Simulation summary

When carbon on the oxygen site with added fluorine near the interface of a-Al2O3 on a-InGaZnO4 (1.2 Å into the a-InGaZnO4 from interface 1) is calculated with DFT (r2SCAN) (remark: one site in one model; shallow levels aren't counted; includes a wider rearrangement of the stack; its depth differs with its charge), the q for E_VBM ≤ E_F ≤ E_CBM in a-InGaZnO4 is 5 e.
We ran TASK on Sn on the Ga site near the a-SiO2/a-InGaZnO4 heterointerface (interface model 2) (z = 6.3 Å into a-InGaZnO4 (z = 0 at interface 1), bonding neighbors: 4 O) (remark: one site in one model; shallow levels aren't counted) and found that its q for E_VBM ≤ E_F ≤ E_CBM in a-InGaZnO4 is 1 e.